When Li2ZnSiTeSe3 (Pmn21) is calculated with derived from HSE06, and from the study of doping limits (r²SCAN+rVV10, against HSE06's band edges), the energy span from the hole-doping limit to the electron-doping limit is 0.59 eV.

We ran r2SCAN on ordered BeSe$_{0.25}$S$_{0.75}$ (Pmn2$_{1}$, orthorhombic) and found that its theoretical VBM–CBM gap is 3.94 eV.